Calculated properties

When trigonal Ge2Te3 (space group No. 162) is calculated with hybrid DFT (HSE06), the calculated Eg is 0.00 eV.

When tetragonal Cr3Al2Ge4 (space group No. 139) is calculated with r²SCAN+DMFT at 600 K with a fixed double counting, the change in resistivity ρ on lowering the assumed scattering rate from Γ to Γ/10 is 6 %, the S²σ (paramagnetic, DMFT, T = 600 K) is 0.1 μW/(cm K²) and the electronic thermal conductivity κe in the paramagnetic state at 600 K from DMFT is 15.7 W/m-K.

We ran r²SCAN+U on perovskite CuSeO3 (space group Pnma) and found that its modulus of rigidity is 40 GPa and its Young's modulus is 99 GPa.

When the tetragonal TaNb2Se(001) surface (space group No. 129) is calculated with DFT-PBEsol, the work function φ is 4.04 eV.

We ran DFT-PBEsol on rhombohedral LaSn6Ru3IrTe6 (space group No. 148) and found that its modulus of rigidity is 55 GPa and its Young's modulus is 139 GPa.

We ran DFT (r2SCAN) on hexagonal Lu2ZnS4 (space group No. 186) and found that its average volume per atom is 22.5 Å3/atom.

We ran DFT (r2SCAN) on cubic SrLaAlTiO6 (space group No. 216) and found that its K0 is 199 GPa.

We ran DFT (r2SCAN) on monoclinic ordered Ga1.2Al0.8O3 (space group No. 12) and found that its average volume per atom is 10.1 Å3/atom.

When tetragonal Ti2FeNiSn2 (space group No. 115) is calculated with DFT (r2SCAN) (remark: the magnetic order is undecided), the total magnetic moment per atom is 0.00 μB per atom.

When α-mercurous molybdate is calculated with DFT (r2SCAN), the average volume per atom is 16.4 Å3/atom.

When AuZn2 (space group I4/mmm) is calculated with DFT (r2SCAN), the ΔHf is -0.17 eV per atom.

We ran r²SCAN+rVV10 on Mg2ScS3 (space group P63/mmc) and found that its plasma energy (minimum over polarisation directions) is 0.37 eV, its intermediate-to-maximum principal plasma frequency ratio is 1, its planar-surface αs is 72 %, its daylight transmittance at a film thickness of 10 nm is 76 %, its Q_LSP (−ε′/ε″) at 1550 nm is 0.07 and its R at 1550 nm is 58 %.

We ran DFT (r2SCAN) on trigonal Li2SnSe2Cl2 (space group No. 164) and found that its ΔHf is -1.33 eV per atom.

We ran linear response in r²SCAN on monoclinic Ac3ThBi4 (space group No. 12) and found that its electron-phonon mass enhancement parameter λ at the r2SCAN level is 0.18.

When trigonal Be6Al4Si8C11N4 (space group No. 156) is calculated with r²SCAN+rVV10, the calculated smallest direct gap is 3.12 eV.

When orthorhombic WNiB (space group No. 62) is calculated with DFT (r2SCAN), the K0 is 336 GPa.